DFT results

formula & space group & case & method & remark & surface energy per unit area [J/m2] \\
\hline
In$_{2}$AlN$_{2}$As & Imm2 & (100) facet, 9.2 Å thick film & DFT (r2SCAN) & - & 0.99 \\
PdAuSn$_{6}$Sb$_{2}$ & C2 & (100) facet, 5.8 Å thick film & DFT (LDA) & doubtful: it includes the strain energy of another functional's geometry & 0.46 \\
FeCoPt & I4mm & (110) surface, 3.8 Å film & PBEsol+SOC & - & 2.44 \\
La$_{2}$PdO$_{2}$ & I4/mmm & (100) facet, 3.9 Å thick film & DFT (r2SCAN) & - & 0.76 \\
LiReO3 & R3c & (11-20) surface, 7.6 Å film & hybrid DFT (HSE06) & doubtful: it includes the strain energy of another functional's geometry & 0.92 \\
Zr$_{4}$TiZn$_{5}$ & P4/mmm & (110) facet, 4.6 Å thick film & DFT-PBEsol & - & 1.91 \\
RuCoNi & C2/m & (100) facet, 15.7 Å thick film & HISS & doubtful: it includes the strain energy of another functional's geometry & 1.80 \\
Sc$_{3}$TeSe & P2$_{1}$/m & (010) facet, 7.8 Å thick film & hybrid DFT (HSE06) & doubtful: it includes the strain energy of another functional's geometry & 1.00 \\
Sc$_{4}$Bi$_{2}$O & I4/mmm & (100) facet, 10.7 Å thick film & HISS & doubtful: it includes the strain energy of another functional's geometry & 0.90 \\
orthorhombic CsO$_{4}$I & Pnma & (001) facet, 7.2 Å thick film & r²SCAN+rVV10 & - & 0.20 \\
Pt4Cu & I4/m & (110) surface, 4.3 Å film & DFT-PBEsol & - & 2.53 \\
Hf$_{4}$Fe & I4/m & (100) facet, 3.8 Å thick film & HISS & doubtful: it includes the strain energy of another functional's geometry & 1.89 \\
Ta2N & P-31m & (10-11) surface, 10.0 Å film & r²SCAN+SOC & doubtful: it includes the strain energy of another functional's geometry & 3.05 \\
Sc$_{4}$Ag$_{2}$CuAl & R$\bar{3}$m & (11$\bar{2}$0) facet, 11.8 Å thick film & r²SCAN+D3(BJ)-ATM & doubtful: it includes the strain energy of another functional's geometry & 1.49 \\
CaRuNiGa$_{2}$ & I$\bar{4}$m2 & (100) facet, 8.3 Å thick film & vdW-DF3-opt1 & doubtful: it includes the strain energy of another functional's geometry & 1.60 \\
Cs$_{3}$H$_{2}$F & I4/mmm & (110) facet, 12.2 Å thick film & DFT-PBEsol & - & 0.10 \\
AlNbO4 & C2/c & (010) surface, 5.0 Å film & DFT-PBEsol & - & 1.67 \\
SrOs$_{2}$O$_{6}$ & P$\bar{3}$1m & (10$\bar{1}$1) facet, 10.2 Å thick film & HISS+SOC & doubtful: it includes the strain energy of another functional's geometry & 0.43 \\
ScAuIn & P6$_{3}$/mmc & (10$\bar{1}$0) facet, 4.1 Å thick film & r²SCAN+D3(BJ)-ATM & doubtful: it includes the strain energy of another functional's geometry & 1.47 \\
Pb4GeTe5 & I4 & (110) surface, 7.1 Å film & DFT (r2SCAN) & - & 0.27 \\
Tl$_{5}$Br$_{4}$I & C2/m & (100) facet, 13.5 Å thick film & mBEEF & doubtful: it includes the strain energy of another functional's geometry & 0.19 \\
Ir$_{3}$Si$_{2}$ & P$\bar{3}$m1 & (11$\bar{2}$0) facet, 4.0 Å thick film & PET-OMat-S (machine-learned potential) & - & 2.17 \\
Ca$_{4}$AuAgN$_{2}$ & Amm2 & (010) facet, 7.0 Å thick film & r²SCAN+D3(BJ)-ATM & - & 1.31 \\
MnRhAs & P6$_{3}$mc & (11$\bar{2}$0) facet, 8.1 Å thick film & PET-OMat-S (machine-learned potential) & - & 1.09 \\
Mg$_{4}$Pt$_{5}$Al & P4/mmm & (101) facet, 8.6 Å thick film & DFT-PBEsol & - & 1.91 \\
Rb$_{3}$Li$_{2}$I$_{5}$ & Immm & (010) facet, 6.1 Å thick film & hybrid DFT (HSE06) & - & 0.08 \\
Cd$_{2}$Hg$_{2}$ZnS$_{5}$ & Cm & (010) facet, 4.1 Å thick film & PET-OMAD-S (machine-learned potential) & - & 0.28 \\
Ba$_{3}$Al$_{2}$Sn$_{2}$ & Immm & (100) facet, 6.9 Å thick film & PET-OMAD-S (machine-learned potential) & - & 0.68 \\
MgYScAl & F$\bar{4}$3m & (110) facet, 7.5 Å thick film & PET-OMAD-S (machine-learned potential) & - & 1.12 \\
MnAu5Cu6 & Immm & (001) surface, 17.8 Å film & DFT (r2SCAN) & - & 1.25 \\
AgInSn & F$\bar{4}$3m & (110) facet, 7.0 Å thick film & hybrid DFT (HSE06) & doubtful: it includes the strain energy of another functional's geometry & 0.57 \\
lead hafnate (PbHfO$_{3}$) & P2$_{1}$/m & (010) facet, 8.6 Å thick film & PET-MAD-S 1.6 (machine-learned potential) & - & 0.89 \\